Compound; Functional; Remark; Log10 of the forward rate constant in s⁻¹ (200 °C); Log10 of the forward rate constant in s⁻¹ (300 °C); Log10 of the forward rate constant in s⁻¹ (400 °C); Log10 of the backward rate constant in s⁻¹ (300 °C, per site at unit coverages)
*CH₃CH → *CH₃C + *H over Mo(111); harmonic transition-state theory on r2SCAN+rVV10//rev-vdW-DF2; the same calculation in rev-vdW-DF2 missed its lab check on barriers; 11.7; 11.8; 11.8; 5.4